Calculated properties

Calculations on TaNbN (space group P4/nmm) (+0.8% uniaxial strain along [110]) with GGA-PBEsol yield a density of states within about 0.2 eV of the Fermi level of 0.530 states/eV per atom, an energy relative to the unstrained cell of 0.947 meV/atom and a uniaxial stress, positive in tension of 3.004 GPa.

Calculations on RuCuAl₂ (space group Cmme) with vdW-DF-C09 yield a density of states within about 0.2 eV of the Fermi level of 0.482 states/eV per atom.

With GFN1-xTB (tight binding), we obtain for Si5C4Ge (space group R3m) (at 8 GPa) a density of states within about 0.2 eV of the Fermi level of 0.174 states/eV per atom.

With GGA-PBEsol, we obtain for BiSb (space group Fm-3m) (remark: doubtful) a density of states within about 0.2 eV of the Fermi level of 0.167 states/eV per atom.

With GGA-PBE, we obtain for ZrGeN₂ (space group P4/mmm) a density of states within about 0.2 eV of the Fermi level of 0.392 states/eV per atom and a mean Fermi velocity of 6.711 10⁵ m/s.

Calculations on LiPtIn₂ (space group Fm-3m) with GGA-PBEsol yield a density of states within about 0.2 eV of the Fermi level of 0.248 states/eV per atom, a mean Fermi velocity of 10.88 10⁵ m/s, a shear modulus (Hill average) of 35.52 GPa, a Young's modulus (Hill average) of 95.33 GPa, an elastic constant C11 of 120.0 GPa and an elastic constant C12 of 90.55 GPa.

Calculations on TiCoNiSi₆ (space group P3m1) (-1% uniaxial strain along [11-20]) with GGA-PBE yield a density of states within about 0.2 eV of the Fermi level of 0.267 states/eV per atom, an energy relative to the unstrained cell of 0.566 meV/atom and a uniaxial stress, positive in tension of -1.385 GPa.

Calculations on Ti3Hf2C2N3 (space group I4/mmm) (+0.8% biaxial strain in the (001) plane) with DFT-LDA yield a density of states within about 0.2 eV of the Fermi level of 0.351 states/eV per atom, an energy relative to the unstrained cell of 2.670 meV/atom and a mean in-plane stress, positive in tension of 5.003 GPa.

Calculations on ordered Nb₀.₅Ta₀.₅Ge (space group Pmm2) with DFT-LDA yield a density of states within about 0.2 eV of the Fermi level of 0.366 states/eV per atom and a mean Fermi velocity of 6.451 10⁵ m/s.

With GGA-PBE, we obtain for Ag₃Pt (space group Pm-3m) a density of states within about 0.2 eV of the Fermi level of 0.287 states/eV per atom and a mean Fermi velocity of 8.465 10⁵ m/s.

With PW91, we obtain for Pt a density of states within about 0.2 eV of the Fermi level of 1.848 states/eV per atom and a mean Fermi velocity of 4.112 10⁵ m/s.

Calculations on TiIr2NiSi4 (space group Pm) (+3.38% shear strain between [100] and [010]) with GGA-PBE yield a density of states within about 0.2 eV of the Fermi level of 0.564 states/eV per atom, an energy relative to the unstrained cell of 1.514 meV/atom and a shear stress of 0.971 GPa.

Calculations on TiSe₂ (space group P-3m1) (on the lattice of HfSe2) with optB88-vdW (remark: doubtful) yield a density of states within about 0.2 eV of the Fermi level of 0.225 states/eV per atom.

With GGA-PBE, we obtain for ordered W₀.₂Mo₀.₈C (space group Amm2) (+1.6% biaxial strain in the (001) plane) a density of states within about 0.2 eV of the Fermi level of 0.206 states/eV per atom.

With rev-vdW-DF2, we obtain for PtTe (space group R-3m) (-2.4% biaxial strain in the (10-10) plane) a density of states within about 0.2 eV of the Fermi level of 0.487 states/eV per atom, a mean Fermi velocity of 7.999 10⁵ m/s, an energy relative to the unstrained cell of 7.767 meV/atom and a mean in-plane stress, positive in tension of -2.221 GPa.

Calculations on TiC (space group P6₃/mmc) (+2% biaxial strain in the (10-10) plane, other dimensions held) with GGA-PBE yield a density of states within about 0.2 eV of the Fermi level of 0.122 states/eV per atom.